First-principles data

* niobium nickel boride (NbNi₂B₂) (I4/mmm): r2SCAN Nb 4d orbital occupancy per atom 4.1, barycentre of the filled part of the Nb 4d band referenced to the Fermi energy -3.47 eV, Ni 3d orbital occupancy per atom 8.7, barycentre of the filled part of the Ni 3d band referenced to the Fermi energy -2.87 eV, B 2p orbital occupancy per atom 2.7, barycentre of the filled part of the B 2p band referenced to the Fermi energy -4.53 eV
* lanthanum bismuth oxide (LaBi₅O₉) (Cm): r2SCAN+rVV10 Bi 6p orbital occupancy per atom 1.4, VBM-referenced center of mass of the occupied Bi 6p partial DOS -3.96 eV, O 2p orbital occupancy per atom 4.9, VBM-referenced center of mass of the occupied O 2p partial DOS -2.73 eV